Calculated properties

Calculations on a pair made of a N-for-O substitution and a N-for-O substitution (N_O–N_O) in m-hafnia (charge +2, spin 1, on the O site with 3 Hf at a mean 2.08 Å and the O site with 3 Hf at a mean 2.08 Å, about C1 symmetry) with PBEsol on HSE06 geometries yield a N↑ − N↓ summed over all Hf atoms of 0.24 electrons, a N↑ − N↓ summed over all N atoms of 1.50 electrons and a N↑ − N↓ summed over all O atoms of 0.26 electrons.